LiCaLuMg₁₃Se₁₅S (space group #160), gap: own, wavelength: 850, thickness: 500 by r²SCAN with independent particles and r²SCAN's gap, where absorption reaches 1 per μm (remark: by direct transitions alone, 3.07 eV above the indirect gap) -> optical absorption edge taken at α = 1 μm⁻¹ 3.21 eV
Ba₄Zr₃TeO₁₂ (space group #229) by r²SCAN with independent particles and HSE06's gap, where absorption reaches 1 per μm (remark: by direct transitions alone, 0.45 eV above the indirect gap) -> optical absorption edge taken at α = 1 μm⁻¹ 3.21 eV
MgAl₂SnS₅ (space group #164) by r²SCAN+rVV10 with independent particles and HSE06's gap, where absorption reaches 1 per μm (remark: by direct transitions alone, 0.84 eV above the indirect gap) -> optical absorption edge taken at α = 1 μm⁻¹ 1.90 eV
YHfZrPt₂AuSb₄ (space group #24) by r²SCAN with independent particles and HSE06's gap, where absorption reaches 1 per μm (remark: by direct transitions alone, 0.19 eV above the indirect gap) -> optical absorption edge taken at α = 1 μm⁻¹ 1.01 eV
Li₂MgSi₄Se₂S₂ (space group #164) by r²SCAN+rVV10 with independent particles and HSE06's gap, where absorption reaches 1 per μm (remark: 0.39 eV above the gap) -> optical absorption edge taken at α = 1 μm⁻¹ 1.85 eV
FeMoO₃ (space group #161) by r²SCAN+U with independent particles and r²SCAN+U's gap, where absorption reaches 1 per μm (remark: by direct transitions alone, 0.03 eV above the indirect gap) -> optical absorption edge taken at α = 1 μm⁻¹ 1.73 eV
Ge₁₁S₁₄ (space group #38) by r²SCAN+D4 with independent particles and HSE06's gap, where absorption reaches 1 per μm (remark: by direct transitions alone, 0.16 eV above the indirect gap) -> optical absorption edge taken at α = 1 μm⁻¹ 1.78 eV
InGaSe2 (space group R3m) by r²SCAN+rVV10 with independent particles and HSE06's gap, where absorption reaches 1 per μm -> optical absorption edge taken at α = 1 μm⁻¹ 1.43 eV
Ba₄SrSn₅O₁₅ (space group #123) by r²SCAN+rVV10 with independent particles and HSE06's gap, where absorption reaches 1 per μm (remark: by direct transitions alone, 0.60 eV above the indirect gap) -> optical absorption edge taken at α = 1 μm⁻¹ 3.29 eV
SrTiO₃ (space group #167), gap: G0W0, wavelength: 193, thickness: 500 by r²SCAN with independent particles and G0W0's gap, where absorption reaches 1 per μm (remark: 0.33 eV above the gap) -> optical absorption edge taken at α = 1 μm⁻¹ 4.01 eV
La₂FeMoO₆ (space group #14) by r²SCAN+U with independent particles and r²SCAN+U's gap, where absorption reaches 1 per μm -> optical absorption edge taken at α = 1 μm⁻¹ 1.61 eV
LuCuO₃ (space group #40) by r²SCAN+U with independent particles and r²SCAN+U's gap, where absorption reaches 1 per μm (remark: by direct transitions alone, 0.55 eV above the indirect gap) -> optical absorption edge taken at α = 1 μm⁻¹ 1.54 eV